Computed values

Within r²SCAN-D4//ωB97X-D3(BJ), the encounter complex of TiI4 and SiHCl preceding the gas-phase insertion that yields Ti(SiHClI)I3 (singlet) (remark: not checked against measurements) is found to have an enthalpy at 298 K relative to the separated reactants of -79.0 kJ/mol.

the product complex of the gas-phase oxygen transfer IrCl3 + N2O → IrOCl3 + N2 (triplet) was studied in PW6B95-D3(BJ)//ωB97X-D3(BJ) (remark: not checked against measurements; strong spin-orbit coupling is left out), where its enthalpy at 298 K relative to the separated reactants equals -119.3 kJ/mol.

Within PW6B95-D3(BJ)//ωB97X-D3(BJ), the encounter complex for gas-phase conversion of MoH(O)2Cl and BH3 into MoH2(O)2 and BH2Cl by ligand exchange (singlet) (remark: not checked against measurements) is found to have an enthalpy at 298 K relative to the separated reactants of -148.2 kJ/mol.

an intermediate of the gas-phase ligand exchange MoO2I2 + Al(N(CH3)2)3 → MoO2(N(CH3)2)I + Al(N(CH3)2)2I (singlet, with both the old and the new bonds) was studied in r²SCAN-D4//ωB97X-D3(BJ) (remark: not checked against measurements), where its enthalpy at 298 K relative to the separated reactants equals -101.9 kJ/mol.

Within PBE0-D3(BJ)//ωB97X-D3(BJ), the pre-reactive complex for the protonolysis reaction MoCl4 + CH3CH2OH → Mo(CH3CH2O)Cl3 + HCl in the gas phase (triplet) (remark: not checked against measurements) is found to have an enthalpy at 298 K relative to the separated reactants of -74.6 kJ/mol.

Within PBE0-D3(BJ)//ωB97X-D3(BJ), the product complex for the gas-phase abstraction reaction SiH3N(CH3)2 + O → SiH3N(CH2)(CH3) + OH (triplet) (remark: not checked against measurements) is found to have an enthalpy at 298 K relative to the separated reactants of -75.0 kJ/mol.

the product-side complex on the gas-phase ligand-exchange pathway from RuHF4 + SiH4 to RuH2F3 + SiH3F (quartet) was studied in ωB97M-V//ωB97X-D3(BJ) (ωB97X-V for some structures) (remark: not checked against measurements), where its enthalpy at 298 K relative to the separated reactants equals -37.7 kJ/mol.

Within PBE0-D3(BJ)//ωB97X-D3(BJ), the pre-reactive complex for the protonolysis reaction Ga(C2H5)2(OH) + H2O → Ga(C2H5)(OH)2 + C2H6 in the gas phase (singlet) (remark: not checked against measurements) is found to have an enthalpy at 298 K relative to the separated reactants of -50.5 kJ/mol.

an intermediate in the gas-phase ligand metathesis CoCl2 + AlH(CH3)2 → CoHCl + Al(CH3)2Cl (quartet, with both the old and the new bonds) was studied in PBE0-D3(BJ)//ωB97X-D3(BJ) (remark: not checked against measurements), where its enthalpy at 298 K relative to the separated reactants equals -159.3 kJ/mol.

Within PBE0-D3(BJ)//ωB97X-D3(BJ), the reactant complex of the gas-phase abstraction Ta(N(CH3)2)5 + CH3 → Ta(CH3NCH2)(N(CH3)2)4 + CH4 (doublet) (remark: not checked against measurements) is found to have an enthalpy at 298 K relative to the separated reactants of -2.6 kJ/mol.

the pre-reactive complex for the protonolysis reaction TiH2F2 + H2 → TiH3F + HF in the gas phase (singlet) was studied in PBE0-D3(BJ)//ωB97X-D3(BJ) (remark: not checked against measurements), where its enthalpy at 298 K relative to the separated reactants equals 0.1 kJ/mol.

Within r²SCAN-D4//ωB97X-D3(BJ), the product complex of the gas-phase oxygen transfer NbHCp2 + N2O → NbH(O)Cp2 + N2 (triplet) (remark: not checked against measurements) is found to have an enthalpy at 298 K relative to the separated reactants of -152.1 kJ/mol.

Within PBE0-D3(BJ)//ωB97X-D3(BJ), the reactant complex (RC) for SnCl4 + (CH3)2NNH2 → Sn(CH3N(CH3)NH)Cl3 + HCl (protolysis, gas phase) (singlet) (remark: not checked against measurements) is found to have an enthalpy at 298 K relative to the separated reactants of -78.7 kJ/mol.

the product-side complex on the gas-phase ligand-exchange pathway from Ga(CH3)3 + BBr3 to Ga(CH3)2Br + BBr2CH3 (singlet) was studied in r²SCAN-D4//ωB97X-D3(BJ) (remark: not checked against measurements), where its enthalpy at 298 K relative to the separated reactants equals -149.4 kJ/mol.

Within r²SCAN-D4//ωB97X-D3(BJ), the product complex of the gas-phase ligand exchange Co(tmeda)Cl2 + Al(C2H5)3 → Co(tmeda)(C2H5)Cl + Al(C2H5)2Cl (quartet; tmeda: tetramethylethylenediamine) (remark: not checked against measurements) is found to have an enthalpy at 298 K relative to the separated reactants of -103.2 kJ/mol.

Within PBE0-D3(BJ)//ωB97X-D3(BJ), an intermediate of the gas-phase ligand exchange Ir(hfac)(CO)2 + AlCl3 → IrCl(CO)2 + Al(hfac)Cl2 (singlet, with both the old and the new bonds; hfac: hexafluoroacetylacetonate) (remark: not checked against measurements) is found to have an enthalpy at 298 K relative to the separated reactants of -91.1 kJ/mol.

the reactant complex of the gas-phase oxidative addition IrCp + CH3CH2I → Ir(C2H5)CpI (triplet) was studied in r²SCAN-D4//ωB97X-D3(BJ) (remark: not checked against measurements; strong spin-orbit coupling is left out), where its enthalpy at 298 K relative to the separated reactants equals -155.6 kJ/mol.

the reactant complex of the gas-phase reaction Ti(N(CH3)2)4 + cyclo[NHSiH2NHSiH2] → Ti(NHSiH2NHSiH2N(CH3)2)(N(CH3)2)3 (singlet; second reactant: a molecular model of a silazane ring of two Si; surface modeled: silicon nitride) was studied in PBE0-D3(BJ)//ωB97X-D3(BJ) (remark: not checked against measurements; a structure keeps a stray imaginary mode), where its enthalpy at 298 K relative to the separated reactants equals -37.8 kJ/mol.

Within ωB97M-V//ωB97X-D3(BJ), the reactant complex (RC) for RhCl3 + HN(CH3)2 → Rh(N(CH3)2)Cl2 + HCl (protolysis, gas phase) (singlet) (remark: not checked against measurements; a ground state's spin is unsure) is found to have an enthalpy at 298 K relative to the separated reactants of -187.5 kJ/mol.

the reactant adduct of the vapor-phase abstraction step GeCl2 + SiCl3 → GeCl + SiCl4 (doublet) was studied in PBE0-D3(BJ)//ωB97X-D3(BJ) (remark: not checked against measurements), where its enthalpy at 298 K relative to the separated reactants equals -114.5 kJ/mol.

Within PBE0-D3(BJ)//ωB97X-D3(BJ), the product-side complex on the gas-phase ligand-exchange pathway from Al(C2H5)2Cl + Zn(C2H5)2 to Al(C2H5)3 + Zn(C2H5)Cl (singlet) (remark: not checked against measurements) is found to have an enthalpy at 298 K relative to the separated reactants of -69.1 kJ/mol.

the product complex of the gas-phase protolysis Pt(MeCp)(CH3)3 + CH3CH2OH → Pt(CH3CH2O)(CH3)3 + MeCpH (singlet; MeCpH: 1-methylcyclopentadiene) was studied in ωB97M-V//ωB97X-D3(BJ) (remark: not checked against measurements), where its enthalpy at 298 K relative to the separated reactants equals 68.7 kJ/mol.

Within ωB97M-V//ωB97X-D3(BJ), the GeH4···O pre-reaction complex for gas-phase abstraction leading to GeH3 + OH (triplet) (remark: not checked against measurements) is found to have an enthalpy at 298 K relative to the separated reactants of -2.0 kJ/mol.

Within PW6B95-D3(BJ)//ωB97X-D3(BJ), an intermediate of the gas-phase ligand exchange Ni(Me-amd)2 + SiH2Cl2 → Ni(Me-amd)Cl + SiH2ClN(C(CH3)(NCH3))(CH3) (singlet, with both the old and the new bonds; Me-amd: N,N'-dimethylacetamidinate) (remark: not checked against measurements; spin-contaminated) is found to have an enthalpy at 298 K relative to the separated reactants of -56.2 kJ/mol.